First-principles data

P diffusion along the coincidence interface between Cu (111) and the Ta-terminated (0001) face of WC-type TaN (matched at 4:3 surface cells, rotated by 30°, TaN strained by -0.6% and -0.6%) was studied in DFT (PBEsol) (remark: the same calculation in r2SCAN missed its lab check; an idealized interface), where its segregation energy, E_seg, with respect to the most stable bulk site in Cu (negative for attraction) equals -0.75 eV.
Within RPBE, B in fcc Cu (at the Σ3 (112)[11̄0] STGB) (1.6 solute atoms per nm²) (remark: the same calculation in r2SCAN missed its lab check) is found to have a strongest-binding-site segregation energy, relative to the most stable site in bulk Cu (negative if bound) of -0.88 eV.
Within RPBE, S diffusion along the coincidence interface of Cu(111) with Ta-terminated trigonal Ta2N(0001) (matched at 13:9 surface cells, rotated by 13.9°, Ta2N strained by -1.2% and -1.2%) (remark: the same calculation in r2SCAN missed its lab check; an idealized interface) is found to have a segregation energy, E_seg, with respect to the most stable bulk site in Cu (negative for attraction) of -1.07 eV.
Sn diffusion along the coincidence interface of Cu(111) with Ti-terminated TiN(111) (matched at 4:3 surface cells, rotated by 30°, TiN strained by -2.4% and -2.4%) was studied in RPBE (remark: the same calculation in r2SCAN missed its lab check; an idealized interface), where its segregation energy, E_seg, with respect to the most stable bulk site in Cu (negative for attraction) equals -0.41 eV.